Calculated properties

Q: What does HSE06 give for InB$_3$N$_3$P (#38)?
A: The DOS near E$_F$ (about ±0.2 eV) is 0.223 states/eV per atom.

Q: What does HSE06 give for PtTaNbTe$_6$ (#8)?
A: The DOS near E$_F$ (about ±0.2 eV) is 0.196 states/eV per atom.

Q: What does vdW-DF give for LiZrNiIn (#129)?
A: The DOS near E$_F$ (about ±0.2 eV) is 0.475 states/eV per atom.

Task: estimate the PBEsol result for ZnMn$_2$CrO$_6$ (#146).
Answer: DOS near E$_F$ (about ±0.2 eV) 0.269 states/eV per atom, spin polarization near the Fermi level 92.51 % and largest on-site spin moment 3.118 μ_B

Q: What does r²SCAN give for Lu4SeS3 (Cmmm)?
A: The DOS near E$_F$ (about ±0.2 eV) is 0.337 states/eV per atom.

Task: estimate the OFR2 result for beta-CoGa ((111)-plane biaxial strain: +0.75%).
Answer: DOS near E$_F$ (about ±0.2 eV) 0.685 states/eV per atom, avg. Fermi velocity v$_F$ 2.567 10⁵ m/s, elastic strain energy 0.983 meV atom⁻¹ and average in-plane stress (tensile positive) 2.942 GPa

Task: estimate the r²SCAN result for CdTaNi$_2$ (#123).
Answer: DOS near E$_F$ (about ±0.2 eV) 0.436 states/eV per atom, avg. Fermi velocity v$_F$ 4.590 10⁵ m/s, Hill-averaged shear modulus G$_H$ 58.32 GPa, Young's modulus (Voigt–Reuss–Hill average) 154.3 GPa, C11 222.4 GPa and C12 145.7 GPa

Task: estimate the HSE06 result for Sc$_4$Ni$_3$In (#166).
Answer: DOS near E$_F$ (about ±0.2 eV) 0.471 states/eV per atom, Hill-averaged shear modulus G$_H$ 38.36 GPa, Young's modulus (Voigt–Reuss–Hill average) 102.1 GPa, C11 149.1 GPa, C12 87.48 GPa and C13 66.54 GPa

Task: estimate the PBEsol result for Ni2Cu3Au3 (P2/m) (on the lattice of Pt2Cu3Au3).
Answer: DOS near E$_F$ (about ±0.2 eV) 0.660 states/eV per atom, spin polarization near the Fermi level -25.33 % and largest on-site spin moment 0.279 μ_B

Task: estimate the r²SCAN result for Co$_2$MnGa (#123) (starting from P4/mmm structure 2).
Answer: DOS near E$_F$ (about ±0.2 eV) 0.776 states/eV per atom, avg. Fermi velocity v$_F$ 2.377 10⁵ m/s, spin polarization near the Fermi level -6.88 %, Hill-averaged shear modulus G$_H$ 92.54 GPa, Young's modulus (Voigt–Reuss–Hill average) 236.8 GPa and C11 336.2 GPa

Task: estimate the r²SCAN result for Ti$_3$Pt$_2$Cu$_2$Al (#25).
Answer: DOS near E$_F$ (about ±0.2 eV) 0.745 states/eV per atom

Q: What does PBEsol give for Ti$_2$W$_5$ (#12) (under uniaxial strain of -1.6% in the [010] direction)?
A: The DOS near E$_F$ (about ±0.2 eV) is 0.787 states/eV per atom, the elastic strain energy is 4.122 meV atom⁻¹ and the axial stress under uniaxial loading (tensile positive) is -5.030 GPa.

Task: estimate the vdW-DF-cx result for ZrTa$_3$C$_4$ (#12) (under uniaxial strain of +1.6% in the [100] direction).
Answer: DOS near E$_F$ (about ±0.2 eV) 0.300 states/eV per atom

Task: estimate the r²SCAN result for AuPbBi (#216).
Answer: DOS near E$_F$ (about ±0.2 eV) 0.361 states/eV per atom

Q: What does PBEsol give for SrZnIn3 (I4mm)?
A: The DOS near E$_F$ (about ±0.2 eV) is 0.261 states/eV per atom.

Q: What does LDA (VWN) give for NiW (#221) (fixed NiMn cell)?
A: The DOS near E$_F$ (about ±0.2 eV) is 1.213 states/eV per atom, the avg. Fermi velocity v$_F$ is 3.807 10⁵ m/s and the largest on-site spin moment is 0.000 μ_B.

Task: estimate the PBEsol result for TiCo2NiSi5 (P3m1) (+0.8% uniaxial strain along [11-20]).
Answer: DOS near E$_F$ (about ±0.2 eV) 0.419 states/eV per atom, elastic strain energy 0.534 meV atom⁻¹ and axial stress under uniaxial loading (tensile positive) 1.613 GPa

Task: estimate the OFR2 result for CoNiP (P4/nmm) (remark: doubtful: the average over energy may be far from the value at the Fermi level itself, and can even change the other way).
Answer: DOS near E$_F$ (about ±0.2 eV) 0.195 states/eV per atom

Q: What does SCAN give for LaBi (P4/mmm)?
A: The DOS near E$_F$ (about ±0.2 eV) is 0.387 states/eV per atom.

Task: estimate the HSE06 result for TaCoGa2 (Cmcm).
Answer: DOS near E$_F$ (about ±0.2 eV) 0.271 states/eV per atom, Hill-averaged shear modulus G$_H$ 74.47 GPa, Young's modulus (Voigt–Reuss–Hill average) 197.5 GPa, Poisson's ratio (Voigt–Reuss–Hill average) 0.326, polycrystalline longitudinal sound velocity 5.062 km/s and isotropic aggregate V$_S$ 2.574 km/s

Q: What does PBEsol give for CrTe$_2$ (#58) ((001)-plane biaxial strain: -0.5%) (remark: not the ground state)?
A: The DOS near E$_F$ (about ±0.2 eV) is 0.532 states/eV per atom, the largest on-site spin moment is 2.302 μ_B, the elastic strain energy is 0.631 meV atom⁻¹ and the average in-plane stress (tensile positive) is -0.794 GPa.

Task: estimate the vdW-DF-C09 result for MoCoGe (P63/mmc) (at 6 GPa).
Answer: DOS near E$_F$ (about ±0.2 eV) 1.097 states/eV per atom

Q: What does PBEsol+SOC give for Ca$_2$Rh$_3$Zn (#166) (under uniaxial strain of +2% in the [0001] direction)?
A: The DOS near E$_F$ (about ±0.2 eV) is 0.885 states/eV per atom.

Task: estimate the rev-vdW-DF2 result for Pd$_3$Se$_2$ (#155).
Answer: DOS near E$_F$ (about ±0.2 eV) 0.401 states/eV per atom, Hill-averaged shear modulus G$_H$ 29.62 GPa, Young's modulus (Voigt–Reuss–Hill average) 80.53 GPa, C11 147.2 GPa, C12 98.29 GPa and C13 56.80 GPa

Q: What does r²SCAN give for ScPd$_3$B (#221)?
A: The DOS near E$_F$ (about ±0.2 eV) is 0.675 states/eV per atom, the Hill-averaged shear modulus G$_H$ is 22.42 GPa, the Young's modulus (Voigt–Reuss–Hill average) is 64.38 GPa, the C11 is 269.3 GPa, the C12 is 115.6 GPa and the C44 is 6.48 GPa.

Task: estimate the HSE03 result for Pt$_7$Sn (#225).
Answer: DOS near E$_F$ (about ±0.2 eV) 0.914 states/eV per atom

Q: What does r²SCAN give for Nb$_3$MoRu$_2$ (#123) (+2% biaxial strain in (001), no Poisson relaxation)?
A: The DOS near E$_F$ (about ±0.2 eV) is 0.765 states/eV per atom, the elastic strain energy is 20.34 meV atom⁻¹ and the average in-plane stress (tensile positive) is 10.20 GPa.

Task: estimate the mBEEF result for NbTaAl (#194).
Answer: DOS near E$_F$ (about ±0.2 eV) 0.654 states/eV per atom

Task: estimate the PBEsol result for SrIrGaO$_6$ (#149) (remark: doubtful: the average over energy may be far from the value at the Fermi level itself, and can even change the other way).
Answer: DOS near E$_F$ (about ±0.2 eV) 0.693 states/eV per atom

Task: estimate the MN15-L result for Ge3SSe4Te (P3m1, no. 156) (on the lattice of Pt3TeSSe4).
Answer: DOS near E$_F$ (about ±0.2 eV) 0.279 states/eV per atom

Task: estimate the HSE06 result for La2TeS (R-3m).
Answer: DOS near E$_F$ (about ±0.2 eV) 0.237 states/eV per atom and avg. Fermi velocity v$_F$ 4.331 10⁵ m/s

Task: estimate the EV93 result for IrTi$_7$ (#10).
Answer: DOS near E$_F$ (about ±0.2 eV) 1.546 states/eV per atom